Calculated properties

- CrBi₂S₄ (C2/m, No. 12): DFT-r2SCAN resistivity times mean free path along worst axis 707 ×10⁻¹⁶ Ω m², spin polarisation of current 100 %
- AgRuZr₂ (P4/mmm, No. 123): DFT-r2SCAN resistivity times mean free path along worst axis 15.0 ×10⁻¹⁶ Ω m²
- PaCeO₄ (I4₁/amd, No. 141): DFT-r2SCAN resistivity times mean free path along worst axis 247 ×10⁻¹⁶ Ω m², spin polarisation of current 97 %
- RhMg₂ (P-62m, No. 189): DFT-r2SCAN resistivity times mean free path along worst axis 17.2 ×10⁻¹⁶ Ω m²
- Sc₂B₃C (Pmm2, No. 25): DFT-r2SCAN resistivity times mean free path along worst axis 14.3 ×10⁻¹⁶ Ω m²
- Th5Sc3 (P4/mmm): DFT-r2SCAN resistivity times mean free path along worst axis 21.4 ×10⁻¹⁶ Ω m²
- BaMg7Ag5 (Imm2): DFT-r2SCAN resistivity times mean free path along worst axis 17.5 ×10⁻¹⁶ Ω m²
- Ru₂I₃Br₃ (Pm, No. 6): r²SCAN+rVV10 resistivity times mean free path along worst axis 547 ×10⁻¹⁶ Ω m²
- Sn₂NiTi₅ (Pm, No. 6): DFT-r2SCAN resistivity times mean free path along worst axis 224 ×10⁻¹⁶ Ω m²
- Zn₆Cu₅Pt (Cmmm, No. 65): DFT-r2SCAN resistivity times mean free path along worst axis 9.75 ×10⁻¹⁶ Ω m²
- PtCu14Au (Amm2): DFT-r2SCAN resistivity times mean free path along worst axis 12.1 ×10⁻¹⁶ Ω m²
- InPtSr (Pnma, No. 62): DFT-r2SCAN resistivity times mean free path along worst axis 27.9 ×10⁻¹⁶ Ω m²
- AlZnBa (Cmcm, No. 63): r²SCAN+rVV10 resistivity times mean free path along worst axis 31.6 ×10⁻¹⁶ Ω m²
- W₄V₂Nb₃ (P-3m1, No. 164): DFT-r2SCAN resistivity times mean free path along worst axis 8.61 ×10⁻¹⁶ Ω m²
- Ti4Nb2C3As3 (C2/c): DFT-r2SCAN resistivity times mean free path along worst axis 32.3 ×10⁻¹⁶ Ω m²
- PtNi₃ (P4/mmm, No. 123): DFT-r2SCAN resistivity times mean free path along worst axis 6.36 ×10⁻¹⁶ Ω m², spin polarisation of current 20 %
- Ag₄CaAs₂ (R-3m, No. 166): DFT-r2SCAN resistivity times mean free path along worst axis 95.6 ×10⁻¹⁶ Ω m²
- YHf2Ga2 (P4/mbm): DFT-r2SCAN resistivity times mean free path along worst axis 19.0 ×10⁻¹⁶ Ω m²
- Mg6Rh5Cu (Immm): DFT-r2SCAN resistivity times mean free path along worst axis 13.5 ×10⁻¹⁶ Ω m²
- Ca4Ni (Ibam): DFT-r2SCAN resistivity times mean free path along worst axis 28.3 ×10⁻¹⁶ Ω m², spin polarisation of current 5 %
- La4Pt7 (C222): DFT-r2SCAN resistivity times mean free path along worst axis 38.6 ×10⁻¹⁶ Ω m²
- In₅AgHf₄ (P4/mmm, No. 123): DFT-r2SCAN resistivity times mean free path along worst axis 21.3 ×10⁻¹⁶ Ω m²
- BiY₄PSe₂ (P2/m, No. 10): r²SCAN+rVV10 resistivity times mean free path along worst axis 29.2 ×10⁻¹⁶ Ω m²
- PdTiMg (P4/nmm, No. 129): DFT-r2SCAN resistivity times mean free path along worst axis 17.7 ×10⁻¹⁶ Ω m²